Computed values

## β-trilithium antimonide, ε$_{biax}$ = -0.8% in the (001) plane
DFT-r2SCAN results
hole conductivity effective mass (directional harmonic mean): 0.297 mₑ
strain energy per atom: 0.527 meV per atom
direction-averaged in-plane stress σ$_{ip}$ (positive for tension): -0.453 GPa